At the r2SCAN level, lonsdaleite Ge (remark: doubtful: the gap is so narrow that the bands may be crossed or inverted) shows a theoretical minimum direct band gap of 0.082 eV.

At the PBE0@PBE level, ordered AlIn₀.₅Ga₀.₅O₃ (P-3m1, trigonal) (+2.25% uniaxial deformation along [0001]) shows a theoretical minimum direct band gap of 5.356 eV.

According to vdW-DF2, ordered LiCl₀.₇₅Br₀.₂₅ (Cmmm, orthorhombic) (-2% uniaxial deformation along [100]) has a theoretical minimum direct band gap of 5.458 eV.

When NiAs2 (β, rammelsbergite, marcasite type, Pnnm) is measured, the band gap is 0.05 eV (ceramic, thermal gap, approximate, from data at 400-500 K, resistivity vs temperature). According to GW (G0W0 from PBEsol), NiAs₂ (C2/c, monoclinic) has a theoretical minimum direct band gap of 0.762 eV.